An O atom (in a molecule with no bond to the surface; bonded to C; accepting 2 H bonds from O) of intact adsorbed HCHO on amorphous SiO2 with 4.1 OH per nm² (coverage 0.69 per nm²) was studied in r2SCAN ΔSCF on r2SCAN+rVV10 geometries (remark: not checked against measurements; one small patch, and a learned potential made the glass; the surface is metastable, as it has a lower form; at best metastable, as a reacted form is lower), where its initial-state part of the O 1s shift (relative to O bonded to C in gaseous HCHO) equals 1.58 eV.